Computed values

ScSbSe3 (space group R3m); DFT-r2SCAN; electronic contribution to the dielectric constant 12.13
defect chalcopyrite cadmium indium telluride; DFT-r2SCAN; electronic contribution to the dielectric constant 8.21; frequency of the lowest Γ-point optical mode 47 cm^-1; top of the phonon spectrum at Γ with the LO–TO correction applied 181 cm^-1; maximum principal static relative permittivity 11.7